Simulation summary

With r2SCAN+rVV10, we obtain for the band of the skeletal bend at Hf bonded to six O (mixed with the Mo-O stretch of O bonded to two Hf and Mo; skeletal bend at Mo bonded to Cl and five O; one mode per cell) at the reacting site before the step O-H* + O-MoO2Cl* → (O)2MoO2* + HCl (earlier: MoO2Cl2 binds at O-H and loses Cl as HCl) on HfO2(001) (monoclinic, hydroxylated, 7.6 bridging OH/nm²) (simulation cell of 1.1 nm²) (remark: not checked against measurements; less sure, as it couples to atoms that were held) an out-of-plane IR intensity per cell of 26 km/mol.
With harmonic transition-state theory on optB88-vdW//rev-vdW-DF2, we obtain for the elementary step MoI4* → MoI3* + I* on the Si termination of tetragonal MoSi2(112) at 8.1 nm⁻² Cl precoverage (A = 1.24 nm²) (remark: the same calculation in rev-vdW-DF2 missed its lab check on clean surfaces' barriers; the layer has a lower arrangement that the search missed; the surface itself rearranges; the layer rearranges into a higher form than its reference, and a lower one may exist; may include a further rebuilding of the surface; no saddle, and the path may rise further; may be too fast, as any rise to the separated fragments isn't counted) a decadic logarithm of the reactive sticking coefficient at 300 °C in the absence of blocking by the layer of -18.1.